We ran r²SCAN on Ni impurity at the bcc Mo Σ5 (310)[001] symmetric tilt GB (solute in place of Mo, solute density per area 3.19 nm⁻²) (remark: the solute changed the boundary's structure) and found that its minimum Ni-Mo distance is 2.43 Å, its net Bader charge of the Ni solute atom is -0.70 e and its additional expansion perpendicular to the boundary plane vs. the clean boundary is -0.18 Å.